Calculations on LaYAl2O6 (space group I-42m) (+1% uniaxial strain along [001]) with SevenNet-l3i5 (machine-learned potential) yield an atomic volume of 10.8 Å3/atom.
With r²SCAN, we obtain for ScTiN2 (space group P4/mmm) (at 5 GPa) an atomic volume of 10.2 Å3/atom.